formula, symmetry, case, method, remark, result, measured
Ba2SnBiO6, Fm-3m, "As substituting for Sn, 1 in 4", r2SCAN, -, D(E) averaged from about 0.4 eV below to about 0.4 eV above E_F 0.070 states/eV per atom, -
Ni₂In₅Au₃Ag₂, "Imm2, No. 44", -, LDA, -, D(E) averaged from about 0.4 eV below to about 0.4 eV above E_F 0.400 states/eV per atom, -
MoReS₃Se, "P2/m, No. 10", "2D form, 2-layer", v2-sregTM, -, workfunction 4.37 eV, -
TaPt2S3Se3, P3m1, "neutral Ta vacancy, 36-atom cell, from the pure elements", HSE06+D3(BJ), doubtful: it includes the strain energy of another functional's geometry, formation energy 3.84 eV, -
LaZrTe₃, "C2/m, No. 12", "neutral V(Te) (3-fold site), 30-site supercell, all Δμ = 0 relative to the elemental phases", r²SCAN+SOC, doubtful: it includes the strain energy of another functional's geometry, formation energy 3.67 eV, -
RuNbO₄, "P4̄2₁m, No. 113", "N(O) (next to 1 Nb and 2 Ru), on 1 of 16 sublattice sites", PBEsol, -, energy of substitution 2.40 eV, -
1T-titanium(IV) sulfide, -, "2D form, 1 monolayer", LDA, doubtful, workfunction 5.98 eV, -
BeZnGe₂As₄, "I4̄, No. 82", -, SOGGA, -, m_h* (harmonic average over directions) 0.123 m_0, -
ordered Al₀.₂₅In₀.₇₅Se, "Cm, No. 8", -, rev-vdW-DF2, -, G_H 14.85 GPa; Hill-averaged Young's modulus 37.45 GPa; highest zone-center phonon frequency of the computed cell 338.9 cm-1; excess enthalpy over a mechanical mixture of R3m InSe and R3m AlSe 3.874 meV per atom; ν_H 0.261, -
Cr₂₃C₆, "Fm3̄m, No. 225", -, LDA, -, formation energy -0.15 eV atom⁻¹, formation enthalpy = -87.2 kcal/mol (298 K)
Co2Ni, I4/mmm, "(110) surface, 6.9 Å film", PET-OMat-S (machine-learned potential), -, surface energy γ 2.53 J/m^2, -
zeta phase FeZn₁₃, -, "Ga(Zn) (site 1 of 5), x_Ga = 3.85%", PBEsol+DMFT, -, maximum PM-phase persistent d-shell moment 0.298 μ_B; maximum equal-time d-shell moment 1.660 μ_B, -